Simulation summary

Q: What does PW6B95-D3(BJ)//ωB97X-D3(BJ) give for the gas-phase oxidative addition Co(CO)3 + N2H4 → Co(NH2)2(CO)3 (remark: the same calculation in ωB97M-V missed its lab check on activation energies)?
A: The enthalpy of the doublet transition state relative to the separated reactants at 298 K is 93.5 kJ/mol.

Q: What does ωB97M-V//PBE0-D3(BJ) give for the gas-phase reaction AlEt2Cl + HF → AlEt2F + HCl (remark: not checked against measurements; the saddle lies below the separated products; the reactants first form a complex; the barrier from the reactants' complex may be much higher)?
A: The single-step enthalpy barrier at 298 K from separated reactants is -38.9 kJ/mol, the Gibbs free energy of activation at 298 K and 1 bar (one step, relative to separated reactants) is 6 kJ/mol, the Gibbs free energy of activation at 500 K and 1 bar (one step, relative to separated reactants) is 37 kJ/mol and the Gibbs free energy of activation at 700 K and 1 bar (one step, relative to separated reactants) is 68 kJ/mol.

Task: estimate the PBE0-D3(BJ)//ωB97X-D3(BJ) result for the gas-phase abstraction SiBr4 + CH3 → SiBr3 + CH3Br (remark: the same calculation in ωB97M-V missed its lab check on activation energies; the saddle lies below the separated products).
Answer: enthalpy of the doublet transition state relative to the separated reactants at 298 K 65.2 kJ/mol

Task: estimate the PW6B95-D3(BJ)//ωB97X-D3(BJ) result for the bimolecular gas-phase exchange Rh(CH₂CHCH₂)₃ + SiH(CH₃)₃ → RhH(CH₂CHCH₂)₂ + Si(CH₂CHCH₂)(CH₃)₃ (remark: not checked against measurements).
Answer: ΔH‡(298 K) relative to separated reactants on the singlet surface 122.6 kJ/mol